Simulation summary

| Formula | Symmetry | Functional | Result |
|---|---|---|---|
| Zn3Al5 | R-3m | r²SCAN | density ρ 4.439 g cm⁻³; mean distance to the closest neighbouring atom 2.767 Å; cell length a 5.659 Å; c-axis lattice parameter 13.40 Å; mean bond length between the Al site and its 6 nearest neighbours 2.767 Å |
| Ag2AlY | P63/mmc, #194 | r²SCAN | density ρ 6.740 g cm⁻³; mean distance to the closest neighbouring atom 2.809 Å; cell length a 4.558 Å; c-axis lattice parameter 9.082 Å; mean bond length between the Ag site and its 11 nearest neighbours 2.953 Å |
| AgFe4Pd6Zn | I4/mmm, #139 | r²SCAN | density ρ 10.11 g cm⁻³; mean distance to the closest neighbouring atom 2.664 Å; cell length a 3.905 Å; c-axis lattice parameter 22.29 Å; Zn–neighbour distance averaged over the 12 closest atoms 2.769 Å; Ag–neighbour distance averaged over the 12 closest atoms 2.769 Å |
| Au5Cu | Pmmm, #47 | r²SCAN | density ρ 17.54 g cm⁻³; mean distance to the closest neighbouring atom 2.771 Å; cell length a 2.870 Å; unit cell dimension b 2.952 Å; c-axis lattice parameter 11.72 Å; mean bond length between the Au site and its 12 nearest neighbours 2.887 Å |
| Ag3Bi6Ni2Pt | R-3, #148 | r²SCAN | density ρ 11.25 g cm⁻³; mean distance to the closest neighbouring atom 2.768 Å; cell length a 7.542 Å; c-axis lattice parameter 17.00 Å; Pt–neighbour distance averaged over the 8 closest atoms 2.847 Å; Ni–neighbour distance averaged over the 8 closest atoms 2.760 Å |
| Br2NiSe6 | P-1, #2 | r²SCAN+rVV10 | density ρ 4.921 g cm⁻³; mean distance to the closest neighbouring atom 2.313 Å; cell length a 4.319 Å; unit cell dimension b 7.547 Å; c-axis lattice parameter 7.989 Å; mean bond length between the Ni site and its 4 nearest neighbours 2.305 Å |
| Al2B | P63/mmc, #194 | r²SCAN+D3(BJ) | density ρ 2.344 g cm⁻³; mean distance to the closest neighbouring atom 2.186 Å; cell length a 3.427 Å; c-axis lattice parameter 9.024 Å; mean bond length between the B site and its 6 nearest neighbours 2.186 Å |
| BaZrSb2O8 | P-3m1 | HSE06 | density ρ 4.593 g cm⁻³; mean distance to the closest neighbouring atom 1.958 Å; cell length a 5.813 Å; c-axis lattice parameter 7.414 Å; mean bond length between the Sb site and its 4 nearest neighbours 1.859 Å |